Calculated properties

We ran r2SCAN+rVV10 on a lone fluorine adatom on monolayer WSe2 (remark: may depend on the cell and k-mesh) and found that its distance to the closest Se atom at the transition state for the easiest surface hop is 2.49 Å, its saddle-point height over the outermost atom of the clean surface, lowest-energy hopping path is 1.66 Å, its QTAIM (Bader) charge at the saddle point of the lowest-barrier hop is -0.70 e and its absolute Hirshfeld spin moment of the adatom at the saddle point of the easiest hop is 0.06 μ_B.